First-principles data

Compound  Space group  System  Functional  Remark  Result
trigonal BaZn₂N₂  P-3m1  -  BEEF-vdW  without LO-TO splitting  top optical phonon 436 cm-1
TiTeSe2S2  P-1  +3.6% biaxial strain in the (100) plane, other dimensions held  HSE06+D3(BJ)  -  theoretical band gap 0.5 eV
orthorhombic GaAl₄P₂As₃  Imm2  -  r2SCAN+rVV10  doubtful: it includes the strain energy of another functional's geometry  energy of formation -0.6 eV/atom
tetragonal CuZnHgBS₄  I-4  -  PBEsol  -  elastic constant C33 112.3 GPa; elastic constant C44 48.58 GPa; highest zone-centre vibration of the computed cell 644.3 cm⁻¹; Poisson's ratio (Hill average) 0.318; longitudinal speed of sound in a polycrystal 5.043 km/s; transverse speed of sound in a polycrystal 2.603 km/s
TiTaWRh  F-43m  -  HSE06  doubtful: it includes the strain energy of another functional's geometry  energy of formation -0.5 eV/atom
tetragonal CrAu₂Pd  P4/mmm  -  PBEsol  -  energy of formation 0.0 eV/atom
monoclinic Cs₂Ga₂As₂O  C2/m  -  PBE0  -  elastic Debye temperature 216.8 K
rhombohedral Cd₂Zn₃Se₂Te₃  R3m  -  Stillinger-Weber (force field)  -  bulk modulus 55 GPa
tetragonal BeCdSi₂As₄  I-4  -  PET-MAD-S 1.6+D3(BJ) (machine-learned potential)  -  lowest optical phonon at the zone centre (negative if imaginary) 78.39 cm⁻¹; mean lattice thermal conductivity at 300 K 18.80 W/(m K); lattice thermal conductivity across the c axis at 300 K 20.42 W/(m K); lattice thermal conductivity along the c axis at 300 K 15.56 W/(m K); mean lattice thermal conductivity at 300 K with a single isotope of each element 19.42 W/(m K)
orthorhombic TiMoNi  Fmmm  -  PBEsol  -  longitudinal speed of sound in a polycrystal 6.216 km/s; transverse speed of sound in a polycrystal 3.038 km/s; elastic Debye temperature 422.4 K
trigonal HfZrPtS₆  P3m1  +2.25% biaxial strain in the (0001) plane  PET-OMAD-S+D3(BJ) (machine-learned potential)  without LO-TO splitting  top optical phonon 342 cm-1
monoclinic Cd₂MgZnS₂Se₂  Pm  -  PET-OMAD-S (machine-learned potential)  -  bulk modulus 56 GPa